Relaxed structures from a DFT study of these cases:
- interstitial O in Ni2Al3 (P-3m1)
- off-center O on Al's site in Ni2Al3 (P-3m1)
- interstitial O next to a vacancy of Al in Ni2Al3 (P-3m1)
- off-center O on Ni's site in Ni2Al3 (P-3m1)
- O at a vacancy of Ni near Ni on Al's site in Ni2Al3 (P-3m1)

They can include metastable forms and reference structures, such as a clean host or a free molecule. Learned potentials proposed many of the starting structures, and made any amorphous part.

A periodic cell (Al108Ni72O), relaxed in r2SCAN:
181
Lattice="0 0 14.5981 0 13.878 4.866 -12.0187 6.939 -4.866" pbc="T T T"
Al -8.014 4.632 -3.156
Al -9.918 8.063 -3.159
Al -11.998 11.665 -3.159
Al -11.695 9.439 -1.63
Ni -8.015 4.626 -0.712
Ni -4.02 4.63 -0.717
Ni -9.982 8.106 -0.696
Ni -6.001 8.097 -0.708
Ni -11.993 11.589 -0.696
Ni -7.998 11.573 -0.706
Ni -10.01 15.041 -0.708
Al -7.999 6.936 0.001
Al -5.999 10.41 0.005
Al -12.014 13.891 0.001
Al -8.006 13.886 0.005
Al -11.992 6.942 0.058
Al -9.967 10.437 0.14
Ni -10.001 5.779 0.717
Ni -6.006 5.782 0.712
Ni -7.992 9.247 0.725
Ni -12.001 9.262 0.739
Ni -10.009 12.742 0.725
Al -4.001 4.628 1.703
Al -10 8.085 1.729
Al -6.002 8.09 1.716
Al -1.998 8.091 1.71
Al -7.994 11.576 1.72
Al -4.009 11.561 1.704
Al -10.017 15.044 1.716
Al -6.014 15.034 1.704
Al -12.014 18.508 1.703
O -1.002 1.735 2.433
Al -6.028 12.711 3.146
Al -6.008 5.776 3.156
Al -2.007 5.779 3.163
Al -4.005 9.243 3.151
Al -12.013 9.255 3.164
Al -8.008 9.253 3.162
Al -10.013 12.725 3.162
Al -8.02 16.197 3.151
Al -10.021 19.659 3.163
Ni -4.013 11.545 4.141
Ni -0.004 11.551 4.149
Ni -6.03 15.039 4.141
Ni -2.021 15.024 4.127
Ni -8.012 4.627 4.156
Ni -4.001 4.619 4.151
Ni -10.013 8.093 4.164
Ni -6.009 8.088 4.157
Ni -2.004 8.093 4.154
Ni -8.018 11.562 4.158
Ni -10.023 15.038 4.157
Al -4.055 13.85 4.726
Al -1.987 3.491 4.924
Al -8.013 6.937 4.87
Al -4.007 6.935 4.867
Al -10.018 10.407 4.871
Al -6.016 10.4 4.861
Al -2.008 10.395 4.865
Al -8.023 13.877 4.861
Al -10.02 17.349 4.867
Al -6.023 17.35 4.865
Ni -3.994 2.316 5.567
Ni -10.016 5.782 5.58
Ni -6.01 5.781 5.58
Ni -1.999 5.797 5.583
Ni -8.015 9.249 5.584
Ni -4.012 9.246 5.574
Ni 0.001 9.255 5.578
Ni -10.019 12.72 5.584
Ni -6.024 12.713 5.572
Ni -2.029 12.697 5.562
Ni -8.021 16.189 5.574
Ni -4.04 16.18 5.562
Al -2.327 14.848 6.496
Al -1.996 1.161 6.573
Al -4.007 4.634 6.578
Al -0.001 4.645 6.595
Al -10.02 8.095 6.585
Al -6.012 8.096 6.58
Al -2.004 8.1 6.579
Al -8.02 11.561 6.579
Al -4.033 11.562 6.564
Al -10.016 15.032 6.58
Al -6.026 15.013 6.564
Al -12.012 18.499 6.578
Al -8.009 18.501 6.579
Al -4.002 2.314 8.013
Al -6.007 5.783 8.02
Al -2.007 5.787 8.025
Al -8.021 9.254 8.026
Al -4.003 9.251 8.02
Al -0.005 9.257 8.022
Al -2.024 12.621 8.025
Al -10.018 12.713 8.026
Al -6.018 12.717 8.02
Al -12.017 16.193 8.02
Al -8.012 16.194 8.02
Al -4.104 16.223 8.025
Al -10.014 19.655 8.025
Ni -2.001 1.157 9.017
Ni -8.012 4.627 9.018
Ni -4.006 4.627 9.018
Ni -0.001 4.63 9.03
Ni -10.028 8.092 9.031
Ni -6.007 8.096 9.018
Ni -2.002 8.095 9.022
Ni -8.017 11.562 9.024
Ni -4.015 11.552 9.02
Ni -0.003 11.574 9.018
Ni -10.014 15.036 9.018
Ni -6.025 15.033 9.02
Ni -2.017 15.026 9.023
Al 0 0 9.732
Al -6.009 3.471 9.729
Al -2.003 3.47 9.732
Al -8.006 6.937 9.713
Al -4.007 6.94 9.732
Al -0.002 6.94 9.736
Al -6.009 10.408 9.732
Al -12.017 13.885 9.713
Al -8.013 13.878 9.732
Al -4.004 13.879 9.698
Al -10.015 17.347 9.732
Al -10.018 10.407 9.766
Al -2.005 10.402 9.751
Al -6.016 17.349 9.751
Ni -4.009 2.316 10.434
Ni -0.002 2.312 10.447
Ni -10.021 5.79 10.447
Ni -6.01 5.782 10.442
Ni -2.004 5.782 10.446
Ni -12.005 9.26 10.441
Ni -7.996 9.253 10.444
Ni -4.008 9.25 10.446
Ni -0.002 9.252 10.446
Ni -10.006 12.735 10.444
Ni -6.005 12.724 10.441
Ni -1.994 12.73 10.433
Ni -8.015 16.19 10.446
Al -4.008 4.632 11.439
Al -6.01 8.093 11.444
Al -2.005 8.094 11.444
Al -8.004 11.57 11.444
Al -4.004 11.574 11.439
Al -10.018 15.035 11.444
Al -6.001 15.032 11.439
Al -12.015 18.499 11.439
Al -8.015 18.503 11.444
Al -0.003 4.622 11.451
Al -4.022 2.323 12.869
Al -0.007 2.309 12.892
Al -6.013 5.786 12.885
Al -2.01 5.787 12.886
Al -7.996 9.274 12.901
Al -4.006 9.254 12.885
Al -9.989 12.725 12.901
Al -6.002 12.726 12.885
Al -2 12.725 12.879
Al -12.017 16.187 12.885
Al -8.01 16.19 12.885
Al -10.015 19.652 12.886
Ni -0.009 4.617 13.897
Ni -2.002 8.096 13.884
Ni -4.003 11.566 13.881
Ni 0.001 11.565 13.884
Ni -6.007 15.037 13.881
Al -2.03 3.467 14.54
Al -4.002 6.938 14.597
Al -2.001 10.408 14.595
Al -4.004 13.88 14.593
Al -10.015 17.352 14.597
Ni -2 5.774 15.313
Ni -3.999 9.248 15.307
Ni -0.001 9.252 15.308
Ni -6.004 12.724 15.307
Ni -2.002 12.718 15.3
Ni -8.012 16.199 15.307
Al -2.008 15.031 16.3
Al -2.002 12.703 17.736
Al -0.016 13.856 19.406

A periodic cell (Al108Ni72O), relaxed in r2SCAN:
181
Lattice="0 0 14.5981 0 13.878 4.866 -12.0187 6.939 -4.866" pbc="T T T"
Al -8.02 4.645 -3.158
Al -12.006 11.549 -3.158
O -11.036 7.506 -1.866
Ni -8.027 4.638 -0.717
Ni -4.012 4.628 -0.713
Ni -5.992 8.097 -0.708
Ni -12.015 11.547 -0.717
Ni -8.002 11.579 -0.708
Ni -10.016 15.029 -0.713
Ni -9.855 8.188 -0.532
Al -6.017 3.474 -0.003
Al -12.004 6.948 -0.034
Al -7.973 6.923 0.041
Al -6.005 10.411 0.019
Al -10.009 10.451 0.041
Ni -5.995 5.78 0.717
Ni -8.003 9.258 0.733
Ni -10.011 12.735 0.717
Al -4.004 4.622 1.712
Al -5.997 8.105 1.718
Al -2.001 8.089 1.713
Al -7.998 11.571 1.718
Al -4.005 11.566 1.711
Al -10.018 15.038 1.712
Al -6.014 15.039 1.713
Al -10.034 8.085 1.772
Al -0.072 2.268 3.136
Al -10.091 19.621 3.136
Al -6.008 5.784 3.156
Al -1.995 5.77 3.153
Al -8.001 9.259 3.164
Al -4.001 9.252 3.157
Al -10.014 12.722 3.156
Al -6.007 12.726 3.157
Al -8.019 16.205 3.153
Ni -0.002 11.559 4.145
Ni -2.009 15.036 4.145
Ni -8.008 4.622 4.156
Ni -4.007 4.626 4.156
Ni -10.014 8.097 4.163
Ni -6.005 8.094 4.16
Ni -2.002 8.087 4.153
Ni -8.011 11.569 4.16
Ni -4.005 11.566 4.155
Ni -10.016 15.033 4.156
Ni -6.016 15.04 4.153
Al -6.008 3.467 4.868
Al -2.01 3.47 4.886
Al -8.011 6.938 4.866
Al -4.004 6.937 4.865
Al 0 6.93 4.863
Al -10.015 10.41 4.866
Al -6.008 10.409 4.869
Al -2.006 10.403 4.858
Al -8.014 13.881 4.865
Al -4.013 13.878 4.858
Al -10.019 17.341 4.886
Ni -0.007 2.322 5.583
Ni -6.008 5.783 5.578
Ni -2.004 5.78 5.578
Ni -4.006 9.249 5.578
Ni -0.004 9.245 5.573
Ni -8.01 9.253 5.582
Ni -10.015 12.722 5.578
Ni -6.012 12.723 5.578
Ni -2.004 12.721 5.575
Ni -8.015 16.192 5.578
Ni -4.014 16.191 5.573
Ni -10.012 19.65 5.583
Al -2.001 1.157 6.578
Al -8.006 4.622 6.574
Al -4.01 4.625 6.579
Al -0.002 4.637 6.58
Al -10.016 8.095 6.568
Al -6.01 8.095 6.581
Al -2.003 8.094 6.576
Al -0.022 11.537 6.562
Al -8.014 11.565 6.581
Al -4.01 11.563 6.576
Al -10.018 15.032 6.579
Al -6.011 15.035 6.576
Al -2.038 15.03 6.562
Al -12.017 18.506 6.578
Al -8.004 18.497 6.58
Al -4.008 2.315 8.021
Al -0.01 2.327 8.027
Al -6.008 5.779 8.02
Al -2.006 5.783 8.022
Al -0.001 9.246 8.023
Al -8.014 9.251 8.024
Al -4.007 9.251 8.021
Al -10.017 12.725 8.02
Al -6.011 12.721 8.021
Al -2.01 12.717 8.018
Al -8.013 16.188 8.022
Al -4.012 16.193 8.023
Al -10.009 19.645 8.027
Ni -2.004 1.158 9.02
Ni -4.007 4.628 9.021
Ni -0.001 4.632 9.022
Ni -10.028 8.088 8.984
Ni -6.013 8.095 9.024
Ni -2.007 8.093 9.02
Ni -0.002 11.547 9.03
Ni -8.015 11.563 9.024
Ni -4.01 11.563 9.017
Ni -10.015 15.033 9.021
Ni -6.013 15.032 9.02
Ni -2.02 15.042 9.03
Al 0 0 9.728
Al -6.01 3.47 9.732
Al -2.005 3.472 9.736
Al -8.012 6.929 9.715
Al -4.008 6.939 9.731
Al -0.001 6.942 9.734
Al -10.024 10.414 9.715
Al -6.013 10.406 9.734
Al -2.007 10.406 9.732
Al -8.013 13.876 9.731
Al -4.01 13.876 9.732
Al -10.015 17.345 9.736
Ni -4.008 2.314 10.443
Ni -0.003 2.315 10.44
Ni -6.012 5.783 10.443
Ni -2.005 5.784 10.443
Ni -4.007 9.252 10.444
Ni -0.004 9.25 10.447
Ni -10.016 12.719 10.443
Ni -6.01 12.72 10.444
Ni -1.999 12.724 10.437
Ni -8.012 16.189 10.443
Ni -4.01 16.188 10.447
Ni -10.015 19.657 10.44
Ni -8.025 9.245 10.458
Al -10.007 8.1 11.329
Al -4.008 4.628 11.443
Al 0 4.634 11.44
Al -6.004 8.09 11.445
Al -2.004 8.096 11.443
Al -8.014 11.573 11.445
Al -4.006 11.565 11.44
Al -10.015 15.032 11.443
Al -6.009 15.033 11.443
Al -0.008 2.321 12.868
Al -6.008 5.783 12.888
Al -2.006 5.787 12.885
Al 0.001 9.25 12.887
Al -7.967 9.278 12.896
Al -4.004 9.256 12.888
Al -10.015 12.722 12.888
Al -6.005 12.721 12.888
Al -2.002 12.722 12.882
Al -8.01 16.187 12.885
Al -10.013 19.649 12.868
Ni -0.005 4.635 13.878
Ni -2.003 8.097 13.888
Ni -4.004 11.566 13.885
Ni 0.001 11.563 13.886
Ni -6.008 15.034 13.888
Ni -8.007 18.495 13.878
Al -2.015 3.474 14.584
Al -3.999 6.939 14.601
Al 0 6.939 14.598
Al -2 10.409 14.597
Al -8.009 13.884 14.601
Al -4.004 13.88 14.597
Al -10.017 17.335 14.584
Ni -0.019 2.338 15.273
Ni -2 5.778 15.309
Ni 0 9.25 15.309
Ni -3.997 9.254 15.313
Ni -6.003 12.729 15.313
Ni -2.003 12.722 15.305
Ni -8.015 16.196 15.309
Ni -10.003 19.632 15.273
Al -0.004 11.562 16.305
Al -2.008 15.033 16.305
Al -0.002 9.245 17.75
Al -2.008 12.719 17.748
Al -4.013 16.193 17.75
Al -0.011 13.872 19.419

A periodic cell (Al108Ni72O), relaxed in r2SCAN:
181
Lattice="0 0 14.5981 0 13.878 4.866 -12.0187 6.939 -4.866" pbc="T T T"
Al -8.013 4.632 -3.158
Al -10.013 8.097 -3.154
Al -10.013 5.784 -1.71
Al -12.016 9.258 -1.712
Ni -8.062 11.546 -0.753
Ni -8.012 4.636 -0.708
Ni -4.013 4.626 -0.712
Ni -10.01 8.1 -0.707
Ni -6.004 8.107 -0.722
Ni -12.011 11.569 -0.709
Ni -9.981 15.021 -0.701
Al -6.012 3.478 0.01
Al -2.005 3.469 -0.002
Al -8.009 6.959 0
Al -10.016 10.402 0.015
Al -11.996 13.876 0.006
Al -10.018 17.345 -0.002
Al -7.876 13.833 0.075
Ni -4.005 2.318 0.715
Ni -10.015 5.79 0.71
Ni -6.011 5.782 0.714
Ni -7.948 9.308 0.741
Ni -9.976 12.719 0.703
O -6.796 13.306 1.65
Al -2.006 1.16 1.708
Al -8.02 4.633 1.714
Al -3.998 4.63 1.711
Al 0 4.625 1.709
Al -6.012 8.022 1.694
Al -10.014 8.098 1.709
Al -1.992 8.095 1.704
Al -3.916 11.503 1.683
Al -12.01 11.568 1.71
Al -7.967 11.67 1.687
Al -10.004 15.032 1.709
Al -6.084 15.08 1.716
Ni -6 10.328 2.522
Al -3.999 2.317 3.154
Al -10.02 5.785 3.155
Al -6.008 5.77 3.161
Al -1.995 5.783 3.156
Al -8.076 9.218 3.183
Al -3.945 9.179 3.182
Al -10.007 12.706 3.154
Al -6.055 12.755 3.233
Al -12.013 16.192 3.155
Al -8.026 16.216 3.167
Ni -1.997 1.157 4.148
Ni -6.009 8.125 4.149
Ni -4.078 11.554 4.091
Ni -4.002 4.624 4.154
Ni -10.026 8.091 4.16
Ni -1.988 8.088 4.16
Ni -7.982 11.521 4.154
Ni -0.003 11.563 4.155
Ni -10.013 15.03 4.153
Ni -2.009 15.031 4.152
Ni -6.004 15.058 4.184
Al 0.001 0.001 4.87
Al -6.008 3.472 4.865
Al -1.996 3.473 4.868
Al -8.016 6.933 4.872
Al -4.002 6.932 4.876
Al -10.024 10.406 4.878
Al -2.011 10.413 4.854
Al -8.02 13.882 4.893
Al -4.013 13.883 4.863
Al -0.003 13.877 4.864
Al -10.017 17.351 4.869
Al -6.015 10.395 5.01
Ni -4.001 2.32 5.57
Ni 0.001 2.31 5.575
Ni -6.008 5.791 5.576
Ni -1.994 5.788 5.58
Ni -8.029 9.239 5.603
Ni -3.994 9.247 5.595
Ni -0.002 9.251 5.579
Ni -10.017 12.718 5.576
Ni -6.018 12.736 5.613
Ni -2.018 12.72 5.564
Ni -12.017 16.187 5.578
Ni -8.014 16.197 5.586
Al -8.018 4.633 6.576
Al -4 4.64 6.572
Al -10.029 8.089 6.585
Al -6.011 8.081 6.587
Al -1.992 8.094 6.584
Al -8.027 11.568 6.59
Al -4.001 11.576 6.569
Al -0.004 11.561 6.574
Al -10.015 15.038 6.577
Al -6.007 15.048 6.594
Al -12.012 18.5 6.57
Al -3.989 2.343 8.005
Al -0.004 2.315 8.019
Al -6.013 5.785 8.021
Al -1.998 5.778 8.024
Al -8.014 9.249 8.028
Al -4.006 9.258 8.025
Al -10.019 12.723 8.021
Al -6.01 12.722 8.036
Al -2.006 12.721 8.015
Al -12.017 16.189 8.019
Al -8.017 16.194 8.024
Ni -1.999 1.157 9.012
Ni -8.023 4.636 9.015
Ni -4.005 4.629 9.02
Ni 0 4.626 9.023
Ni -10.019 8.095 9.024
Ni -6.008 8.095 9.022
Ni -2.004 8.095 9.023
Ni -8.016 11.565 9.021
Ni -4.004 11.567 9.019
Ni 0 11.57 9.015
Ni -10.019 15.035 9.019
Ni -6.008 15.041 9.022
Ni -8.013 18.502 9.024
Al -6.014 3.501 9.722
Al -2.016 3.459 9.743
Al -8.016 6.941 9.732
Al -4.004 6.941 9.738
Al -0.002 6.937 9.725
Al -10.019 10.408 9.728
Al -6.01 10.412 9.732
Al -2.001 10.409 9.732
Al -12.015 13.874 9.736
Al -8.011 13.88 9.731
Al -4.005 13.882 9.729
Al -10.016 17.347 9.737
Ni -0.006 2.308 10.443
Ni -6.009 5.795 10.442
Ni -2.004 5.776 10.445
Ni -8.013 9.252 10.441
Ni -4.006 9.257 10.443
Ni -10.014 12.721 10.439
Ni -2.003 12.722 10.436
Ni -12.012 16.184 10.443
Ni -8.011 16.194 10.441
Ni -10.027 19.661 10.443
Ni -6.009 12.725 10.452
Al -4.013 4.607 11.442
Al -0.005 4.62 11.443
Al -6.01 8.104 11.442
Al -2.004 8.094 11.442
Al -8 11.567 11.436
Al -4.023 11.579 11.446
Al -10.007 15.031 11.445
Al -6 15.027 11.436
Al -2.005 15.033 11.438
Al -0.01 2.31 12.886
Al -6.01 5.786 12.884
Al -2.012 5.776 12.884
Al -8.014 9.251 12.888
Al -4.003 9.257 12.884
Al -10.013 12.723 12.88
Al -6.03 12.739 12.945
Al -1.979 12.716 12.872
Al -12.002 16.184 12.89
Al -8.009 16.192 12.879
Al -10.025 19.658 12.887
Ni -5.994 15.116 13.838
Ni -0.002 4.627 13.884
Ni -2.001 8.087 13.883
Ni -3.977 11.567 13.871
Ni 0.001 11.563 13.884
Al -6.004 10.49 14.533
Al -4.03 13.873 14.462
Al -4.005 6.942 14.593
Al -1.992 10.392 14.578
Al -0.015 13.871 14.608
Ni -0.002 2.309 15.311
Ni -2.001 5.784 15.306
Ni -4.049 9.269 15.323
Ni -2.045 12.723 15.305
Ni -4.043 16.14 15.31
Ni -8.008 16.204 15.292
Ni -10.022 19.663 15.313
Al -0.014 11.56 16.307
Al -2.019 15.033 16.301
Al -2.001 12.731 17.75
Al -4.018 16.175 17.754

A periodic cell (Al107Ni72O), relaxed in r2SCAN:
180
Lattice="0 0 14.5981 0 13.878 4.866 -12.0187 6.939 -4.866" pbc="T T T"
O -11.194 7.415 -4.082
Al -8.03 4.643 -3.163
Al -12.012 11.541 -3.163
Al -9.913 8.154 -3.063
Ni -8.009 4.624 -0.709
Ni -4.001 4.614 -0.712
Ni -10.011 8.098 -0.704
Ni -5.999 8.093 -0.707
Ni -8.009 11.575 -0.707
Ni -10.023 15.045 -0.712
Al -1.994 3.445 0.005
Al -6.008 3.468 -0.002
Al -12.014 6.942 -0.002
Al -8.007 6.94 0.002
Al -10.012 10.413 0.002
Al -6.001 10.413 0.026
Al -10.032 17.368 0.005
Ni -10.014 5.783 0.724
Ni -6.005 5.781 0.711
Ni -12.017 9.253 0.724
Ni -8.012 9.252 0.719
Ni -10.015 12.726 0.711
Al -8.009 4.624 1.711
Al -4.001 4.623 1.712
Al -10.017 8.095 1.717
Al -6.006 8.092 1.715
Al -2.001 8.092 1.711
Al -8.014 11.57 1.715
Al -3.987 11.576 1.716
Al -10.016 15.041 1.712
Al -6.012 15.038 1.711
Al -4.002 2.313 3.153
Al -0.018 2.339 3.184
Al -6.007 5.781 3.156
Al -1.998 5.778 3.151
Al -8.013 9.252 3.16
Al -4.006 9.255 3.152
Al -10.016 12.724 3.156
Al -6.007 12.72 3.152
Al -12.017 16.195 3.153
Al -8.014 16.197 3.151
Al -10.002 19.631 3.184
Ni -1.997 1.159 4.145
Ni -4.019 11.557 4.145
Ni -0.011 11.565 4.139
Ni -2.008 15.025 4.139
Ni -12.013 18.508 4.145
Ni -8.011 4.624 4.152
Ni -4.006 4.628 4.156
Ni 0 4.63 4.157
Ni -10.018 8.094 4.157
Ni -6.01 8.094 4.157
Ni -2.001 8.098 4.153
Ni -8.014 11.565 4.157
Ni -10.014 15.034 4.156
Ni -6.006 15.035 4.153
Al -6.009 3.469 4.865
Al -2.004 3.473 4.877
Al -8.014 6.939 4.868
Al -4.005 6.942 4.866
Al -0.001 6.941 4.864
Al -10.017 10.407 4.868
Al -6.013 10.406 4.866
Al -2.004 10.415 4.856
Al -8.009 13.877 4.866
Al -4.001 13.873 4.856
Al -10.013 17.345 4.877
Ni -4.005 2.312 5.575
Ni -6.01 5.782 5.579
Ni -2.003 5.787 5.576
Ni -8.017 9.249 5.584
Ni -0.004 9.243 5.584
Ni -4.008 9.255 5.576
Ni -10.016 12.721 5.579
Ni -6.008 12.719 5.576
Ni -2.02 12.711 5.58
Ni -8.009 16.189 5.576
Ni -4.016 16.192 5.584
Al -2.003 1.155 6.573
Al -8.016 4.629 6.573
Al -4.007 4.628 6.577
Al 0 4.63 6.577
Al -10.029 8.088 6.579
Al -6.016 8.099 6.581
Al -2.004 8.101 6.578
Al -12.017 11.561 6.573
Al -8.013 11.558 6.581
Al -3.998 11.57 6.571
Al -0.036 11.576 6.558
Al -10.014 15.033 6.577
Al -6.005 15.031 6.578
Al -2.011 14.998 6.558
Al -4.008 2.313 8.017
Al -0.002 2.315 8.017
Al -6.01 5.785 8.02
Al -2.005 5.785 8.02
Al -8.044 9.234 8.033
Al -4.008 9.254 8.018
Al -10.014 12.719 8.02
Al -6.009 12.719 8.018
Al -2.003 12.722 8.014
Al -8.011 16.188 8.02
Al -10.015 19.657 8.017
Ni -8.026 4.637 9.018
Ni -4.01 4.624 9.019
Ni -0.001 4.628 9.018
Ni -10.069 8.065 9
Ni -6.009 8.101 9.02
Ni -2.004 8.095 9.022
Ni -12.016 11.548 9.018
Ni -8.008 11.562 9.02
Ni -4.01 11.563 9.02
Ni -10.019 15.032 9.019
Ni -6.01 15.033 9.022
Al -2.006 3.469 9.73
Al -8 6.945 9.717
Al -4.009 6.938 9.729
Al -0.001 6.94 9.731
Al -10.004 10.416 9.717
Al -6.014 10.406 9.735
Al -2.002 10.409 9.728
Al -8.015 13.876 9.729
Al -4.005 13.878 9.728
Al -10.017 17.345 9.73
Ni -0.004 2.311 10.428
Ni -10.062 5.811 10.416
Ni -6.01 5.779 10.443
Ni -2.004 5.782 10.444
Ni -12.017 9.198 10.416
Ni -4.006 9.252 10.442
Ni 0 9.253 10.441
Ni -10.019 12.723 10.443
Ni -6.009 12.722 10.442
Ni -2.001 12.723 10.436
Ni -8.014 16.19 10.444
Ni -10.019 19.658 10.428
Ni -8.017 9.249 10.463
Al -4.006 4.623 11.443
Al -6.005 8.089 11.443
Al -2.005 8.092 11.444
Al -8.016 11.572 11.443
Al -4.006 11.565 11.441
Al -0.001 11.566 11.439
Al -10.019 15.036 11.443
Al -6.014 15.035 11.444
Al -3.995 2.305 12.889
Al -0.039 2.301 12.854
Al -6.007 5.777 12.886
Al -2.001 5.771 12.888
Al -7.949 9.289 12.914
Al -4.006 9.252 12.887
Al -0.001 9.251 12.883
Al -10.019 12.726 12.886
Al -6.009 12.721 12.887
Al -2.006 12.72 12.88
Al -8.021 16.199 12.888
Al -10.045 19.632 12.854
Ni -2 8.09 13.885
Ni -4.006 11.565 13.886
Ni -0.002 11.563 13.881
Ni -6.012 15.04 13.885
Ni -2.006 15.033 13.881
Al -3.998 6.931 14.598
Al -0.001 6.929 14.6
Al -2.003 10.405 14.591
Al -8.015 13.889 14.598
Al -4.009 13.879 14.591
Al -0.004 13.876 14.588
Al -6.019 17.352 14.6
Ni -1.997 5.769 15.308
Ni -4.002 9.249 15.31
Ni -0.002 9.246 15.306
Ni -6.01 12.727 15.31
Ni -2.005 12.721 15.301
Ni -8.021 16.203 15.308
Ni -4.012 16.193 15.306
Al -0.013 11.563 16.3
Al -2.012 15.024 16.3
Al -0.001 9.266 17.755
Al -1.955 12.75 17.772

A periodic cell (Al107Ni72O), relaxed in r2SCAN:
180
Lattice="0 0 14.5981 0 13.878 4.866 -12.0187 6.939 -4.866" pbc="T T T"
Al -10.163 8.09 -3.056
Ni -4.012 4.639 -0.716
Ni -6.013 8.094 -0.71
Ni -8.021 11.559 -0.71
Ni -10.016 15.037 -0.711
Ni -9.93 8.043 -0.65
Al -10.055 10.374 -0.108
Al -5.994 3.461 0.009
Al -7.99 6.921 0.038
Al -6.015 10.408 -0.001
Al -8.017 13.872 -0.002
Al -10.015 17.347 0.001
Al 0 0.024 0.102
Ni -3.974 2.31 0.723
Ni -5.997 5.774 0.716
Ni -8.01 9.257 0.718
Ni -10.014 12.707 0.705
Al -4.001 4.623 1.715
Al 0 4.628 1.727
Al -10.026 8.101 1.72
Al -6.004 8.098 1.713
Al -2.001 8.099 1.71
Al -8.025 11.555 1.706
Al -4.007 11.569 1.714
Al -10.014 15.029 1.71
Al -6.009 15.03 1.711
Al -8.004 18.493 1.711
O 0 1.08 1.766
Al -1.856 1.151 1.81
Al -1.995 5.787 3.148
Al -10.021 12.718 3.147
Al -10.015 5.783 3.158
Al -6.003 5.779 3.155
Al -8.01 9.251 3.154
Al -4.005 9.253 3.155
Al -6.012 12.715 3.154
Al -8.008 16.187 3.158
Al -9.983 19.638 3.162
Ni -8.01 4.625 4.157
Ni -3.998 4.62 4.156
Ni 0 4.672 4.152
Ni -10.016 8.097 4.152
Ni -6.006 8.094 4.155
Ni -2.003 8.098 4.155
Ni -8.015 11.565 4.153
Ni -4.008 11.563 4.153
Ni 0 11.578 4.169
Ni -10.011 15.033 4.152
Ni -6.001 15.03 4.158
Ni -2.015 15.036 4.165
Ni -8.003 18.492 4.162
Al 0 0.036 4.774
Al -1.964 3.435 4.758
Al -6.004 3.469 4.865
Al -8.011 6.939 4.859
Al -4.002 6.933 4.864
Al 0 6.939 4.874
Al -10.016 10.409 4.863
Al -6.008 10.408 4.863
Al -2.004 10.408 4.868
Al -8.008 13.878 4.866
Al -3.998 13.877 4.884
Al -10.014 17.346 4.871
Ni 0 2.303 5.543
Ni -4.009 2.318 5.584
Ni -10.014 5.786 5.583
Ni -6.008 5.783 5.577
Ni -2.005 5.768 5.571
Ni -4.008 9.244 5.579
Ni 0 9.25 5.581
Ni -8.009 9.254 5.576
Ni -10.012 12.725 5.569
Ni -6.009 12.721 5.578
Ni -2.026 12.708 5.574
Ni -8.006 16.188 5.579
Ni -10.021 19.656 5.586
Al -1.993 1.162 6.586
Al -8.012 4.63 6.58
Al -3.994 4.616 6.572
Al 0 4.606 6.558
Al -9.999 8.097 6.571
Al -6.01 8.091 6.577
Al -2.005 8.09 6.576
Al -8.013 11.566 6.577
Al -4.015 11.554 6.577
Al 0 11.555 6.588
Al -10.015 15.04 6.574
Al -5.998 15.038 6.581
Al -8.011 18.498 6.582
Al 0 2.315 8.005
Al -10.021 5.796 8.031
Al -6.007 5.776 8.02
Al -1.998 5.779 8.013
Al -4.011 9.248 8.024
Al 0 9.247 8.022
Al -8.004 9.254 8.023
Al -10.021 12.741 8.012
Al -6.008 12.72 8.022
Al -2.036 12.699 8.028
Al -8.007 16.189 8.021
Al -3.982 16.17 8.019
Ni -2.002 1.158 9.018
Ni -8.01 4.624 9.019
Ni -4.004 4.626 9.02
Ni 0 4.624 9.008
Ni -10.004 8.097 9.031
Ni -6.018 8.091 9.024
Ni -2.007 8.094 9.018
Ni -8.006 11.578 9.016
Ni -4.016 11.553 9.028
Ni 0 11.567 9.023
Ni -10.014 15.048 9.017
Ni -6.005 15.033 9.022
Ni -2.089 14.982 9.082
Al 0 0.003 9.732
Al -6.011 3.469 9.729
Al -2.003 3.47 9.729
Al -8.021 6.938 9.75
Al -4.01 6.939 9.732
Al 0 6.94 9.726
Al -9.986 10.439 9.683
Al -6.024 10.4 9.741
Al -2.005 10.407 9.737
Al -8.012 13.885 9.732
Al -10.015 17.354 9.736
Al -4.029 13.86 9.77
Ni -4.01 2.315 10.442
Ni 0 2.316 10.428
Ni -9.993 5.769 10.44
Ni -6.01 5.782 10.444
Ni -2.007 5.786 10.435
Ni -4.013 9.249 10.446
Ni 0 9.253 10.442
Ni -10.01 12.735 10.437
Ni -6.022 12.713 10.448
Ni -8.013 16.195 10.443
Ni -8.044 9.249 10.455
Ni -1.998 12.717 10.452
Al -4.005 4.627 11.443
Al 0 4.638 11.43
Al -6.021 8.099 11.447
Al -2.004 8.101 11.44
Al -8.018 11.562 11.447
Al -4.008 11.559 11.448
Al 0 11.58 11.443
Al -10.018 15.038 11.442
Al -6.014 15.037 11.445
Al 0 2.283 12.818
Al -6.011 5.781 12.888
Al -1.997 5.802 12.878
Al -8.037 9.231 12.885
Al -4.012 9.25 12.887
Al 0 9.262 12.886
Al -10.023 12.726 12.88
Al -6.015 12.718 12.887
Al -2.004 12.722 12.89
Al -8.014 16.192 12.887
Al -4.008 16.19 12.886
Ni 0 4.646 13.865
Ni -2.005 8.109 13.883
Ni -4.009 11.564 13.889
Ni 0 11.569 13.894
Ni -6.012 15.033 13.887
Al -2.033 3.5 14.549
Al -4.007 6.946 14.598
Al 0 6.944 14.593
Al -2.004 10.415 14.602
Al -4.008 13.878 14.591
Ni 0 2.505 15.101
Ni -2.009 5.796 15.303
Ni -4.006 9.256 15.309
Ni 0 9.259 15.311
Ni -6.011 12.722 15.309
Ni -2.005 12.725 15.315
Ni -8.011 16.183 15.311
Al 0 11.571 16.319
Al -2.02 15.036 16.303
Al 0 9.259 17.757
Al -1.998 12.735 17.763
Al -4.015 16.193 17.755
